Simulation summary

Q: What does r²SCAN + one-dimensional multiphonon theory with HSE06 coupling give for a Pt interstitial in GaN (M_tot = 0 μ_B at q = +2, M_tot = 1 μ_B at q = +1) (remark: such values missed their lab check badly, and real capture can be far faster)?
A: The direct multiphonon capture cross-section at 300 K (hole capture at charge +1) is 1.7e-21 cm².

Q: What does DD-r²SCAN + one-dimensional multiphonon theory with HSE06 coupling give for a Te-for-O substitution in monoclinic HfO2 in P2_1/c (O site, CN = 4 (Hf), d_avg = 2.20 Å, M = 0 μB (q = +6), 1 μB (q = +5)) (remark: it has rearranged away from the named sites; one charge is never the lowest (negative U); an unsure charge correction; one vibration describes it poorly; the host also self-traps holes; the repulsion is overstated; such values missed their lab check badly, and real capture can be far faster)?
A: The direct multiphonon capture cross-section at 300 K (hole capture at charge +5) is 6.5e-24 cm².

Q: What does HSE06 + one-dimensional multiphonon theory give for As on Si's site in β-Si3N4 in P63/m (net spin 1 μB at charge -2 and 0 μB at charge -3) (remark: it has rearranged away from the named sites; one charge is never the lowest (negative U); other routes probably dominate; the repulsion is overstated; such values missed their lab check badly, and real capture can be far faster)?
A: The direct multiphonon capture cross-section at 300 K (electron capture at charge -2) is 1e-21 cm², the direct multiphonon capture cross-section at 150 K (electron capture at charge -2) is 3.7e-23 cm², the direct multiphonon capture cross-section at 450 K (electron capture at charge -2) is 4.6e-21 cm², the direct multiphonon capture coefficient at 300 K (electron capture at charge -2) is 1.4e-14 cm³/s and the activation energy of the capture cross-section near 300 K (electron capture at charge -2) is 0.11 eV.

Q: What does HISS + one-dimensional multiphonon theory with HSE06 coupling give for a Cr-for-Ga substitution in InGaZnO4 in P2/m (ordered cations, spin moment of 2 μB in the +1 charge state and 3 μB in the 0 charge state) (remark: other routes probably dominate; depends on where the coupling is taken; such values missed their lab check badly, and real capture can be far faster)?
A: The direct multiphonon capture cross-section at 300 K (electron capture at charge +1) is 3.2e-17 cm².

Task: estimate the DD-r²SCAN + one-dimensional multiphonon theory with HSE06 coupling result for a Ti interstitial in 4H-SiC in P6_3mc (M_tot = 2 μ_B at q = +2, M_tot = 3 μ_B at q = +1) (remark: from an extrapolated curve; other routes probably dominate; depends on where the coupling is taken; such values missed their lab check badly, and real capture can be far faster).
Answer: direct multiphonon capture cross-section at 300 K (electron capture at charge +2) 2.7e-21 cm²